Computed values

* α-cristobalite SiO2(101) surface with 4.9 single silanol groups per nm², band of the Si-O stretch of O bonded to Si and Sn (mixed with the Sn-O stretch of O bonded to Si and Sn; one mode per cell) at the reacting site after the step O-SiMe3* + Sn(NMe2)4 → O-Sn(NMe2)3* + SiMe3(NMe2) (earlier: SiMe3(NMe2) binds at O-H and loses NMe2 as HNMe2), slab model with a cell area of 1.6 nm²: rev-vdW-DF2 (remark: such values missed their lab check in r2SCAN+rVV10; the product may have lower forms) ν̃_harm 1026 cm-1